DFT results

TiH2 (I4/mmm, no. 139), in the unit cell of ZrH2 / DFT (PBEsol) / average distance from each atom to its closest neighbor: 2.065 Å / average distance from the Ti site to its 8 nearest neighbors: 2.065 Å